Calculated properties

[DFT (PBEsol)] tetragonal Sc₆In₂CN (space group P4/mmm): cell volume per atom = 17.8 Å3/atom
[DFT (PBEsol)] orthorhombic LaPtSi₂ (space group Cmcm): cell volume per atom = 19.1 Å3/atom
[r2SCAN meta-GGA] monoclinic tungsten pentoxide (space group C2/c), -2% biaxial strain in the (001) plane: mean density of states in a window of roughly ±0.4 eV centred on EF = 0.337 states/eV per atom, E_strained − E_unstrained = 10.96 meV per atom, average in-plane stress (tensile positive) = -6.959 GPa
[DFT (PBEsol)] tetragonal HfZrTi₂Pd₂ (space group P4mm): mean density of states in a window of roughly ±0.4 eV centred on EF = 0.765 states/eV per atom, E − E(I4/mmm order, 100% unlike pairs) = -2.922 meV per atom
[SCAN+rVV10] orthorhombic MnFePtNi₅ (space group Amm2), +3% uniaxial strain along [100]: calculated band gap = 0.00 eV
[GAM] B2 TiPt (space group Pm-3m): mean density of states in a window of roughly ±0.2 eV centred on EF = 1.472 states/eV per atom, ⟨vF⟩ = 3.888 10⁵ m/s
[PET-MAD-S 1.6 (machine-learned potential)] Ba2PbTe3 (space group P-3m1), +1% biaxial strain in the (0001) plane: cell volume per atom = 40.9 Å3/atom
[DFT (PBE)] orthorhombic TmFeRhPb₄ (space group Pnma): cell volume per atom = 24.3 Å3/atom